Simulation summary

Crystal & Space group & System & Functional & Remark & Result \\
\hline
surface reaction CH3CH2CH2CH_ads → CH3CH2CH2C_ads + H_ads on single-crystal Co(0001) & - & - & r²SCAN+rVV10//rev-vdW-DF2 & not checked against measurements & reaction energy (each species adsorbed separately) -0.47 eV \\
gas-phase reaction TaCl4(OtBu) → TaCl3(OtBu) + Cl & - & - & a collision-limit estimate on CCSD(T)//PBE0-D3(BJ) & not checked against measurements & log10 of an upper bound on the high-pressure rate constant in s⁻¹ (200 °C) -23.9; log10 of an upper bound on the high-pressure rate constant in s⁻¹ (300 °C) -16.6; log10 of an upper bound on the high-pressure rate constant in s⁻¹ (400 °C) -11.6 \\
the reaction CHCHCHCHCHCH* → CHCHCHCHCHC* + H* on Ni(111) & - & - & harmonic transition-state theory on rev-vdW-DF2 & this method missed its lab check on barriers & log10 of the forward rate constant in s⁻¹ (200 °C) 7.9; log10 of the forward rate constant in s⁻¹ (300 °C) 8.9; log10 of the forward rate constant in s⁻¹ (400 °C) 9.5; log10 of the backward rate constant in s⁻¹ (300 °C, per site at unit coverages) 8.1 \\
NH3-induced Si–H bond breaking in the silicon model cluster Si(SiH3)3–H in water & - & 3 additional explicit water molecules, 1 M etchant, direct pathway without adduct formation & LC-ωPBE-D3(BJ)/SMD//B3LYP-D4 & this method missed its lab check & Gibbs energy of the reactant complex relative to the separated reactants (25 °C) 30.6 kJ/mol; Gibbs energy of the first transition state relative to the separated reactants (Si-N forms and Si-H breaks, 25 °C) 159.7 kJ/mol; Gibbs energy of the intermediate relative to the separated reactants (with the bond broken and a new group on the center, 25 °C) 155.4 kJ/mol; Gibbs energy of the product complex relative to the separated reactants (25 °C) 25.0 kJ/mol \\
Si dangling bond (backed by two N and one O) with added H near the interface of SiO2 on Si3N4 & - & 0.7 Å from interface 2 on the amorphous Si3N4 side & HSE & one site in one model; a lower structure may be missing; not checked against measurements & binding energy (positive if bound) relative to a free H atom (charge 0 before and after) 4.02 eV; binding energy (positive if bound) relative to a free H atom (Fermi level at mid-gap of amorphous Si3N4) 4.02 eV; binding energy (positive if bound) relative to a free H atom (Fermi level at the CBM of amorphous Si3N4) 1.95 eV \\
cubic scandium(III) oxide & #206 & N(O) center, most stable geometry for each charge state & HSE & the supercell may bias an open shell's anisotropy; not checked against measurements & slope of the formation energy with tensile biaxial strain in the (001) plane (charge +2, Fermi level at the valence band top, minimum over orientations) -138 meV/%; slope of the formation energy with tensile biaxial strain in the (001) plane (charge +2, Fermi level at the valence band top, maximum over orientations) 47 meV/%; slope of the formation energy with tensile strain under uniaxial stress along [110] (charge +2, Fermi level at the valence band top, minimum over orientations) -65 meV/%; slope of the formation energy with tensile strain under uniaxial stress along [110] (charge +2, Fermi level at the valence band top, maximum over orientations) 53 meV/% \\
Y-substituted SrTiO3 perovskite (2 Y replacing Ti, 1 O vacancy, 8-f.u. cell) & - & lowest-energy configuration found, zero stress, space group P1, pseudocubic axes with a ≤ b ≤ c & LDA & not checked against measurements & lattice constant a 3.928 Å; lattice constant b 3.932 Å; lattice constant c 4.019 Å; volume per formula unit 62.07 Å³; mean bond angle at the anions that join octahedra 159.6 degrees; largest deviation of a cell angle from 90° 0.2 degrees \\
interstitial H near the interface of Al2O3 on Al0.25Ga0.75N(0001) & - & 1.2 Å into the amorphous Al2O3 from interface 1, the Ga face, (0001), of Al0.25Ga0.75N against Al2O3, bonded to 1 O at charge +1, bonded to 1 Al at charge -1, Fermi level at the VBM of Al0.25Ga0.75N, against H2 molecules & HISS & one site in one model; its depth differs with its charge; not checked against measurements & formation energy (charge -1) 4.88 eV \\